Simulation summary

Compound; Space group; Case; Functional; Remark; Result
rhombohedral Ti4NbAl2C3; R3m; C-site S (SC) (site 1 of 3), substitution level 1/12; DFT (PBEsol); -; density of states within about 0.4 eV of the Fermi level 0.392 states/eV per atom
trigonal ZrTa2C3; P-3m1; neutral Ta-on-Zr antisite (TaZr), 24-atom host supercell; DFT (PBEsol); -; density of states within about 0.4 eV of the Fermi level 0.310 states/eV per atom
Fe7Co; Im-3m; neutral Fe-on-Co antisite, 32-atom cell; r2SCAN meta-GGA; -; "density of states within about 0.4 eV of the Fermi level 0.610 states/eV per atom; spin polarisation near the Fermi level -53.52 %; net spin moment of the cell 81.56 μB; largest spin moment on one atom 2.812 μB"
Si3C2Ge; I-4m2; N substituting for C, 25% N; DFT (PBE); -; density of states within about 0.4 eV of the Fermi level 0.177 states/eV per atom
hexagonal CrNb3S6; P6_322; neutral N in an interstitial position (N_{i}), 40-atom host supercell; DFT-LDA; -; "density of states within about 0.4 eV of the Fermi level 0.328 states/eV per atom; spin polarisation near the Fermi level 27.21 %; net spin moment of the cell 10.93 μB; largest spin moment on one atom 2.447 μB"
trigonal Ga3AsSb2; P3m1; neutral As vacancy (VAs), biaxially strained by +3% in the (0001) plane ({111} in cubic notation), cell of 24 atoms; DFT (PBE); doubtful; density of states within about 0.4 eV of the Fermi level 0.159 states/eV per atom
monoclinic TaWS4; Cm; -; vdW-DF-cx; -; density of states within about 0.4 eV of the Fermi level 0.324 states/eV per atom
trigonal ZrWSe2Te2; P3m1; Zr-site vanadium, substitution level 1/4; DFT (PBE); -; "density of states within about 0.4 eV of the Fermi level 0.386 states/eV per atom; spin polarisation near the Fermi level 12.39 %; net spin moment of the cell 2.209 μB; largest spin moment on one atom 1.979 μB"
rhombohedral HfTaCN; R3m; -; DFT (PBEsol); -; density of states within about 0.4 eV of the Fermi level 0.288 states/eV per atom
TiAlO3; R3c; -; DFT (PBE); -; "density of states within about 0.4 eV of the Fermi level 0.494 states/eV per atom; spin polarisation near the Fermi level 94.71 %; largest spin moment on one atom 0.794 μB"
orthorhombic PtPdSi2; Pmn2_1; -; DFT (PBEsol); -; density of states within about 0.4 eV of the Fermi level 0.267 states/eV per atom
orthorhombic NbAl; Cmmm; Al-site Zn (ZnAl) (site 2 of 2), 16.7% Zn doping; DFT (PBEsol); -; density of states within about 0.4 eV of the Fermi level 0.543 states/eV per atom